HfFe$_6$Ge$_4$Si$_2$ [P6/mmm, No. 191] by HSE06 → net moment 0.00 μB/atom
Rb$_2$KI$_3$Br$_6$ [C2/m, No. 12] by PBEsol → energy of formation -1.10 eV/atom
ordered KIn$_{0.5}$Ga$_{0.5}$Te$_2$ [C2, No. 5] by PET-MAD-S 1.6 (machine-learned potential) → volume 38.4 Å³/atom
SrBi$_2$S$_4$ [Cmcm, No. 63] by MACE-MPA-0+D3(BJ) (machine-learned potential) (remark: without LO-TO splitting) → top optical phonon 321 cm-1
AgCu$_5$ [R32, No. 155] by PET-OMat-S (machine-learned potential) → energy of formation 0.07 eV/atom
Co2Sn3Pb [Fmm2], on the lattice of Rh2Sn3Pb by PBEsol → bulk modulus 70 GPa
Ti2Pd3NiGe3 [Amm2], +3% biaxial strain in the (001) plane by rev-vdW-DF2 → computed band gap 0.00 eV
PuPd$_3$C [Pm$\bar{3}$m, No. 221] by PBEsol (remark: without LO-TO splitting) → top optical phonon 401 cm-1
InGa2B3As6 [P3m1] by PBEsol → lowest optical phonon at the zone centre (negative if imaginary) 26.28 cm⁻¹
OsO4 [I-42m], at 4 GPa by rev-vdW-DF2 → hole mass (harmonic mean over directions) 3.159 m_e
Na$_2$LiSbTe$_4$ [I$\bar{4}$, No. 82] by SevenNet-l3i5 (machine-learned potential) → energy of formation -0.55 eV/atom
Ag$_3$Al$_5$ [Cm, No. 8] by EAM (force field) → volume 16.7 Å³/atom